crystal	space group	system	functional	remark	surface formation energy [J/m^2]
DyGaSn	No. 194	(10-12) surface	r²SCAN	-	0.65
ZrNiAl2	Cmcm	(132) surface, no spin	r²SCAN+rVV10	-	2.22
Pb3ZnO4	No. 198	(210) surface	r²SCAN	-	0.42
Ag2Zn2ThSiO4(AsO4)2	No. 15	(010) surface	r²SCAN	-	0.54
Y4Si3	No. 220	(310) surface	r²SCAN	-	1.37
Li2MgGa	No. 215	(110) surface	r²SCAN	-	0.84
SrTiO3	No. 167	(11-26) surface	r²SCAN	-	1.22
NbN	P-62m	(11-21) surface	r²SCAN	-	2.72
BSBr	No. 19	(102) surface	r²SCAN+rVV10	-	0.14
ordered Cd0.75Zn0.25SnAs2	No. 81	(132) surface	r²SCAN+rVV10	-	0.79
Ba2SnSbO6	No. 139	(101) surface	r²SCAN+rVV10	-	1.13
GeSiH3	C2/m	(401) surface	r²SCAN+rVV10	-	0.12
Ca4Sc2Pb2CO	P4/mmm	(001) surface	r²SCAN	-	0.83
MgNiMnF6	Pna21	(010) surface	r²SCAN+U	-	0.81
Cu15Zn20FeS36	No. 156	(0001) surface	r²SCAN	-	0.48
Ti2Ag3CO2	R-3m	(0001) surface	GGA-PBEsol	-	0.22
CaCdS2	No. 156	(11-22) surface	r²SCAN	-	0.60
AcGaN2	No. 19	(011) surface	r²SCAN	-	1.06
Fe(OH)F	No. 160	(01-12) surface	r²SCAN+rVV10	may be polar	0.65
AgVP2Se6	No. 1	(001) surface	r²SCAN+rVV10	-	0.14
BaPd4Sb4	No. 63	(021) surface	r²SCAN	-	0.45
Hf4Zr2Mo2ON	I4/mmm	(001) surface	r²SCAN	-	1.64
SnGe7B24	Cm	(010) surface	r²SCAN	may be polar	1.73
Ba2MgTaO6	No. 225	(311) surface, alternative slab cut	r²SCAN	-	1.23
Cu2Au	No. 65	(131) surface	r²SCAN	-	1.24
Ni2GaO4	No. 74	(001) surface	r²SCAN	-	1.27
CsNdCuTe3	Cmcm	(011) surface	r²SCAN+rVV10	-	0.38
Ni9Pt	No. 139	(114) surface	r²SCAN	-	1.82
ScS	No. 194	(20-21) surface	r²SCAN+rVV10	-	1.29
HoOs3IrP12	No. 148	(11-20) surface	r²SCAN	-	1.81
TaW6	No. 166	(0001) surface	r²SCAN+D4	-	4.09
Y3N2S	No. 164	(01-14) surface	r²SCAN	-	0.95